At the r2SCAN level, CdZn$_2$S$_2$Se (Cmc2$_1$, No. 36) shows a volume of 22 Å3/atom.
At the HISS+SOC level, Ag2ZnCl4 (I-42m) shows a theoretical lowest direct band-gap energy E$_{dir}$ of 4.583 eV, a hole conductivity effective mass (directional harmonic mean) of 1.323 m0, a Voigt–Reuss–Hill shear modulus of 3.44 GPa, a Hill-averaged Young's modulus of 9.52 GPa, a stiffness matrix element C11 of 15.85 GPa and a stiffness matrix element C12 of 11.31 GPa.
According to r2SCAN, CdHg$_5$Se$_2$Te$_4$ (Cm, No. 8) (at 2 GPa) has a largest Se–ligand distance in the first coordination shell of 2.693 Å and a ΔV/V$_0$ of -4.115 %.
According to PET-OMat-S (machine-learned potential), CsK$_2$Co$_3$Se$_6$ (C2/m, No. 12) has a transverse wave speed c$_T$ in a polycrystalline solid of 2.222 km s⁻¹ and a Debye temperature Θ$_D$ from the average sound velocity of 260.1 K.